clean Ru(0001) surface versus an a-TiO2 surface with 4.1 OH groups per nm², initial uptake of tricarbonyl(trimethylenemethane)ruthenium after the inhibitor butylphosphonic acid (100 Pa; a full layer wherever it stays), precursor at 10 Pa by transition-state theory on r2SCAN+rVV10 (no better than guessing on published processes) (remark: this method missed its lab check on sticking probabilities; first steps on ideal surfaces, not a film's selectivity; one patch of a glass that a learned potential made; this approach missed its lab check on selectivity; uptake on Ru(0001) is rough; uptake on TiO2 may be too high) -> log10 of the uptake rate ratio of Ru(0001) to TiO2 at 150 °C -56.3, log10 of the uptake rate ratio of Ru(0001) to TiO2 at 250 °C -45.6